First-principles data

- Sc$_{2}$S [P$\bar{3}$m1, #164]: SevenNet-l3i5 (machine-learned potential) volume 21.0 A^3/atom
- VSeCl [P21/m]: HSE06+D3(BJ) (remark: doubtful: the cell isn't fully relaxed) volume 20.2 A^3/atom
- zinc-blende BeSe [F$\bar{4}$3m, #216], ε$_{biax}$ = -1.6% in the (110) plane: r²SCAN volume 16.8 A^3/atom
- CuAgCdSnSe$_{4}$ [I$\bar{4}$, #82]: r²SCAN volume 26.2 A^3/atom
- SrTa2Si2C [P4/mmm]: SOGGA11 volume 18.6 A^3/atom
- VCu [Pm$\bar{3}$m, #221]: BLYP volume 13.6 A^3/atom
- CdIr$_{2}$Sn$_{2}$ [P$\bar{3}$m1, #164], ε$_{biax}$ = +2% in the (0001) plane: HSE volume 19.7 A^3/atom
- ordered In$_{1.5}$Ga$_{1.5}$N$_{2}$Sb [P3m1, #156]: GGA-PBEsol volume 18.0 A^3/atom